First-principles data

According to HSE06 ΔSCF on r²SCAN+rVV10 geometries, a surface In atom (bonded to 5 O, and to O of the adsorbate; 1.7 Å below the adsorbate-free surface's top heavy atom; one of 2 alike) beside reacted acetic acid (split into C2H3O2 (on In) and H (on O)) on hydroxyl-terminated bixbyite In2O3(111) with 3.4 bridging OH groups per square nanometer (0.56 nm⁻² coverage) (remark: other products may be lower) has an In 3d5/2 BE shift from the substrate signal of 0.35 eV.